r²SCAN predicts that HfCoSi [Pnma, No. 62] has a largest atomic moment of 0.80 μB, a magnetisation of 0.22 T, a size of the spin polarisation at Fermi level of 16 % and a lead of parallel spins over the best other order of 18 meV per magnetic atom.

r²SCAN gives antimony sulfide iodide [F-43m, No. 216] a density of 4.32 g/cm³, an energy above competing phases of 37 meV/atom and a cohesive energy of 2.58 eV/atom. As measured, SbSI (phase not stated) has a density of 5250 kg/m³ (273 K).

r²SCAN predicts that CdFe2S4 [Pban] has a volume of 24.8 Å³/atom.

r²SCAN predicts that magnesium bichromate [C2, No. 5] has a volume of 13.8 Å³/atom.